Calculated properties

Within PBEsol + Boltzmann transport with a constant mean free path, PdScSi (#62) (r2SCAN-optimized geometry with lattice parameters b < a < c) (remark: the same calculation in r2SCAN missed its lab check; so anisotropic that a polycrystal's value can lie far from the mean) is found to have an ordinary weak-field Hall coefficient at 295 K (negative if electron-like) (field along a) of 2.95 ×10⁻¹⁰ m³/C, an ordinary weak-field Hall coefficient at 295 K (negative if electron-like) (field along b) of -0.352 ×10⁻¹⁰ m³/C, an ordinary weak-field Hall coefficient at 295 K (negative if electron-like) (field along c) of 3.13 ×10⁻¹⁰ m³/C and an ordinary weak-field Hall coefficient at 295 K (negative if electron-like) (averaged over directions) of 1.91 ×10⁻¹⁰ m³/C. one Sn atom on free-standing graphene with a four-atom hole (one C and its three neighbours) whose 6 rim atoms each carry one H (where it lands, in a periodic sheet of 74 atoms) was studied in r2SCAN+rVV10, where its work function (on the atom's side) equals 3.92 eV. Within optB88-vdW//rev-vdW-DF2, Ta(CH<sub>3</sub>OH)(NH) adsorbed on the N termination of epsilon-TaN(10-11) (remark: the same calculation in rev-vdW-DF2 missed its lab check) is found to have a formation energy (against Ta(s), CH4(g), H2O(g), NH3(g) and H2(g)) of -0.94 eV. The etch reaction AlF3(s) + 2 CH3SH(g) → AlF(SCH3)2(g) + 2 HF(g) of AlF<sub>3</sub>(s) (R-3c) was studied in RPBE//r2SCAN+rVV10 (remark: only r2SCAN+rVV10 has a lab check's verdict), where its overall reaction energy per atom removed equals 3.25 eV. Within r2SCAN-D4//ωB97X-D3(BJ), the gas-phase dissociative electron attachment e⁻ + SbO2Cl → SbOCl + O⁻ (remark: not checked against measurements) is found to have a thermochemical threshold energy at 0 K of 0.85 eV. Within RPBE + dilute-defect thermodynamics with r2SCAN vibrations, an yttrium self-interstitial (Y<sub>i</sub>) in YAl<sub>3</sub> (#194) (near-⟨1-10⟩ Y-Al split interstitial on the Al site) (remark: not checked against measurements) is found to have a log10 of the equilibrium concentration per lattice site at 400 °C (stoichiometric crystal) of -30.5, a log10 of the equilibrium concentration per lattice site at 400 °C (0.2 at.% excess Al) of -36.2 and a log10 of the equilibrium concentration per lattice site at 400 °C (0.2 at.% excess Y) of -19.9. a vacuum-separated ZrO<sub>2</sub> (101) slab containing 6 cation planes and constructed from the tetragonal structure (space group P42/nmc) (Y one cation layer below the outermost, 2 Y-for-Zr substitution and 1 missing O per 45 Å² cell, nothing adsorbed, axes of the 3.6 × 3.6 × 5.2 Å cell) was studied in one-shot HSE06 on r2SCAN+rVV10 orbitals and geometries (remark: not checked against measurements), where its solution energy (taking up bixbyite Y2O3 and giving off monoclinic ZrO2) equals -0.616 eV per Y. An O atom (neighbours Ga at 1.87 Å (which has 4 O), Ga at 1.94 Å (4 O), Zn at 2.06 Å (4 O), Ga at 2.26 Å (5 O); 2.4 Å from the defect) at an O vacancy (charge +1; the missing O was bonded to 3 Ga; nearest metals Ga at 1.9 Å, Ga at 2.1 Å, Ga at 2.4 Å, Ga at 2.4 Å and Ga at 3.2 Å) in amorphous gallium zinc oxide with an atomic Ga:Zn ratio of 5:1 was studied in DFT-r2SCAN (remark: a learned potential made the glass; this form is never the stable one in HSE06), where its net s spin on the atom (in its PAW sphere) equals 0.006 electrons and its net p spin on the atom (in its PAW sphere) equals 0.074 electrons.